monoclinic CoPt$_{3}$GeSi$_{3}$ in Pm, monoclinic | rev-vdW-DF2 | average DOS within approximately ±0.2 eV of the Fermi level: 0.290 states/eV per atom